Calculated properties

Crystal	Symmetry	Method	Remark	Energy relative to the Pnc2 structure [meV/atom]
aluminum orthotantalate	Pc	r²SCAN	-	0.510
vanadium trifluoride oxide	P41	LDA+U	doubtful: it includes the strain energy of another functional's geometry	-95.38